Q: What does harmonic transition-state theory on rev-vdW-DF2 give for the reaction ScCl3* + AlCl2* → AlCl3* + ScCl2* on Al/Sc-terminated Al3Sc(111) (remark: this method missed its lab check on barriers; the barrier may be too low, as DFT didn't follow the whole path)?
A: The log10(k_f/s⁻¹) at 200 °C, per site at unit coverages is 3.8, the log10(k_f/s⁻¹) at 300 °C, per site at unit coverages is 5.5, the log10(k_f/s⁻¹) at 400 °C, per site at unit coverages is 6.7 and the base-10 logarithm of the per-site reverse rate constant in s⁻¹ at 300 °C and unit coverages is 13.1.

Task: estimate the a collision-limit estimate on ωB97M(2)//PBE0-D3(BJ) result for the gas-phase reaction SeEt2 → SeEt + Et (remark: not checked against measurements).
Answer: log10 of an upper bound on the high-pressure rate constant in s⁻¹ at 200 °C -10.1, log10 of an upper bound on the high-pressure rate constant in s⁻¹ at 300 °C -4.8 and log10 of an upper bound on the high-pressure rate constant in s⁻¹ at 400 °C -1.1

Task: estimate the LC-ωPBE-D3(BJ)/SMD//B3LYP-D4 result for the aqueous cleavage of the Si-O bond of Si(CH3)(OH)2-OSiH3 (a cluster model of a low-k organosilicate) by H2F3⁻ (3 further explicit waters, etchant at 1 mol/L, associative path) (remark: this method missed its lab check).
Answer: ΔG_RC relative to isolated reactants (T = 25 °C) 14.2 kJ/mol, free energy of TS1 (Si–F formation with H transfer) relative to the isolated reactants at 25 °C 61.2 kJ/mol, Gibbs energy change from the separated reactants to the first intermediate (adduct) at 25 °C 37.3 kJ/mol, relative Gibbs energy of TS2 (hydrogen transfer, 25 °C, separated reactants as zero) 53.7 kJ/mol, relative free energy at 25 °C of the adduct formed as the second intermediate, with the sum of the isolated reactants set to zero 53.6 kJ/mol and Gibbs free energy of the third transition state (Si–O cleavage with 2 H transfers) relative to the separated reactants at 25 °C 56.5 kJ/mol

Q: What does rev-vdW-DF2//r2SCAN+rVV10 give for the etch step (*O)3ZrF + HF(g) → (*O)2ZrF2···*OH (HF adding across the Zr-O back bond; Zr in place of the reacting Si atom) on hydroxylated α-cristobalite SiO2(101) (4.9 OH/nm², single silanols) (simulation cell of 1.63 nm²) (remark: not checked against measurements)?
A: The relative energy of the product (separated reactants = 0) is -0.79 eV and the reaction energy at the most favourable site found (product relative to separated reactants) is -1.26 eV.

Q: What does PBEsol ΔSCF on r2SCAN+rVV10 geometries give for a surface Al atom (bonded to 6 Ru and 3 Al, and to Cl of the adsorbate; level with the adsorbate-free surface's top heavy atom; one of 2 alike) beside reacted GeCl4 (split into ClGe (on Ru) and 3 × Cl (on Al and Ru)) on bare RuAl(110) (coverage 1.00 per nm²) (remark: its lab check passed, but had no case like this; other products may be lower)?
A: The ΔBE(Al 2p3/2) vs. the substrate peak is 0.69 eV.

Task: estimate the HSE06+D3(BJ)//r2SCAN+rVV10 result for a 4-atom W cluster on bare Si(100), with buckled dimers (p(2×2)) (lowest form found, unreacted with the surface) (remark: the same calculation in r2SCAN+rVV10 missed its lab check; an atom lies within the surface; a much lower form may have been missed; rests on an intact structure that is metastable against reacting with the surface; the program warned about an electronic state; the flat form isn't level).
Answer: binding energy per atom relative to free atoms (positive = bound) 6.31 eV and reaction energy for dissociation into adsorbed fragments of 2 and 2 atoms 1.71 eV

Q: What does r2SCAN+rVV10 give for polar orthorhombic (Pca21) Hf0.5Zr0.5O2 ((001) film at +2% biaxial strain, one quasi-random Hf16Zr16O64 cell, uniform polarization reversal with oxygen crossing the cation planes, through Pbcm)?
A: The volume per cation at the transition state is 33.22 Å³ and the computed VBM–CBM gap (at the transition state) is 4.17 eV.

Q: What does r2SCAN-D4/SMD//B3LYP-D4 give for the aqueous cleavage of the Si-Si bond of SiH3-SiH3 (a cluster model of silicon) by water (helped by ethylenediamine) (3 extra explicit H2O, [etchant] = 1 M, associative pathway) (remark: this method missed its lab check)?
A: The G_rel of the 4th TS (2 hydrogen transfers, 25 °C, zero at separated reactants) is 48.9 kJ/mol and the relative free energy of the product complex (PC) at 25 °C, with the sum of the isolated reactants set to zero is -55.3 kJ/mol.

Task: estimate the CCSD(T)//ωB97X-D3(BJ) result for the vapor-phase oxidative addition (OA) step RhH(CO)3 + NH3 → RhH2(NH2)(CO)3 (remark: the same calculation in ωB97M-V missed its lab check on activation energies; its basis overbinds saddles with such heavy atoms, so the barrier is probably too low).
Answer: activation enthalpy ΔH‡ at 298 K for the singlet pathway from isolated reactants 140.9 kJ/mol

Task: estimate the r2SCAN result for the Mo/W2C/Mo sandwich with bcc (110) leads and ~10 Å of melt-quenched W2C (min. energy over 3 small samples, stack read from bottom to top, orientation relationship: close-packed rows parallel) (remark: a learned potential made the glass; the film has reacted with the leads).
Answer: mean Bader partial charge of W in the interlayer 0.65 e and mean Bader partial charge of C in the interlayer -1.56 e

Q: What does PBEsol give for a single Cu adatom on one layer of pseudomorphic Nb on Ta(110) (remark: the same calculation in r2SCAN+rVV10 missed its lab check on metal adatoms; the added element's arrangement is assumed)?
A: The E_ads (vs. isolated atom, negative = bound) is -3.690 eV.

Q: What does HSE06 on r2SCAN geometries give for an O atom (bonded to 1 Ga and 3 Zn; 2.79 Å from the defect) at an O vacancy holding one H (charge -1; as H on metal; the missing O was bonded to 4 Zn; nearest metals Zn at 1.1 Å, Zn at 1.6 Å, Zn at 2.2 Å, Zn at 3.2 Å and Zn at 3.3 Å) in amorphous 1:1:4 indium-gallium-zinc oxide (remark: such values missed their lab check; a learned potential made the glass; metals trap two of the electrons, and in HSE06 such forms are almost never as stable as charge +1; includes a lasting rearrangement of the glass)?
A: The electric quadrupole coupling constant C_Q of the O-17 nucleus is -1.00 MHz.